Q: What does LDA give for the point defect Bi_{Se} (site 6 of 6) in triclinic InSe₃ (P1, no. 1) (with 8.33% bismuth)?
A: The calculated gap between the highest occupied and lowest unoccupied levels is 0.000 eV.

Task: estimate the r²SCAN result for the point defect Nᵢ⁰ in cubic BiZr (P2₁3, no. 198) (32 atoms per supercell).
Answer: largest displacement magnitude among host-lattice atoms 0.236 Å

Q: What does HSE give for the point defect Ni_{Pd}⁰ in cubic In₂NiPd (Fm-3m, no. 225) (32-atom supercell, elemental reference states) (remark: doubtful: it includes the strain energy of another functional's geometry)?
A: The formation energy E_f is 1.0 eV.

Q: What does GGA-PBEsol give for vanadium at the Ti position in L12 Al₃Ti (Pm-3m, no. 221) (1 of 8 replaced)?
A: The density of states within about 0.4 eV of the Fermi energy is 0.600 states/eV per atom.